DFT results

Compound  Functional  Remark  Result
gas-phase ligand exchange between SiHCl3 and GeH4 to form SiH2Cl2 and GeH3Cl  r2SCAN-D4//ωB97X-D3(BJ)  not checked against measurements  molar reaction enthalpy Δ_rH at T = 298 K 31.2 kJ mol⁻¹
the gas-phase abstraction Ta(CH3)3Cl2 + CH3 → Ta(CH2)(CH3)2Cl2 + CH4  ωB97M-V//ωB97X-D3(BJ)  this method missed its lab check on transition metals' reaction enthalpies  molar reaction enthalpy Δ_rH at T = 298 K -31.9 kJ mol⁻¹; Δ_rG(100 °C, 1 bar) -34.7 kJ mol⁻¹; Δ_rG(200 °C, 1 bar) -35.4 kJ mol⁻¹; Δ_rG(300 °C, 1 bar) -35.9 kJ mol⁻¹; Δ_rG(400 °C, 1 bar) -36.5 kJ mol⁻¹